When indium on the magnesium site (site 1 of 3) in tetragonal SrMg6Ga2 (P4/mmm) (1 in every 24 substituted) is calculated with r2SCAN+rVV10, the substitutional energy is -0.51 eV. We ran SevenNet-l3i5+D3(BJ) (machine-learned potential) on sulfur on the chlorine site in monoclinic CaYO2Cl (C2/m) (1 in every 6 substituted) and found that its substitutional energy is 2.40 eV. We ran DFT (r2SCAN) on Li substituting for Al in B2 PdAl (Pm-3m) (1 in 16) (remark: doubtful) and found that its substitutional energy is 0.00 eV. We ran PET-MAD-S 1.6 (machine-learned potential) on phosphorus on the tellurium site in hexagonal ZrTe (zirconium monotelluride) (P-6m2) (1 in every 18 substituted) and found that its substitutional energy is -0.50 eV. When nickel on the molybdenum site in gamma-molybdenum monocarbide (1 in every 18 substituted) is calculated with rMS-RPBEl (remark: doubtful: it includes the strain energy of another functional's geometry), the substitutional energy is 3.17 eV. We ran DFT (r2SCAN) on potassium on the strontium site in layered perovskite distrontium ruthenate (1 in every 10 substituted) and found that its substitutional energy is 3.05 eV. We ran DFT (r2SCAN) on nitrogen on the selenium site (site 2 of 3) in monoclinic TiMo3S5Se3 (Cm) (1 in every 6 substituted) (remark: doubtful: it includes the strain energy of another functional's geometry) and found that its substitutional energy is 1.41 eV. We ran r2SCAN+D3(BJ)-ATM+SOC on arsenic on the germanium site (4-fold site) in orthorhombic Sr2Ir4InGe3 (C222) (1 in every 9 substituted) and found that its substitutional energy is 0.07 eV. We ran vdW-DF on tin on the magnesium site in hexagonal MgYZn4 (P6/mmm) (1 in every 6 substituted) (remark: doubtful: it includes the strain energy of another functional's geometry) and found that its substitutional energy is 0.54 eV. When thallium on the indium site (2-fold site) in tetragonal IrIn3 (P4_2/mnm) (1 in every 24 substituted) is calculated with DFT (PBEsol), the substitutional energy is 0.49 eV. We ran PET-OMat-S (machine-learned potential) on Mg substituting for Ga (site 1 of 2) in In2Ga3AlAs6 (P2) (1 in 6) and found that its substitutional energy is 0.06 eV. We ran r2SCAN+D3(BJ) on rhodium on the silicon site in CdI2-type silicon disulfide (1 in every 9 substituted) and found that its substitutional energy is 0.44 eV.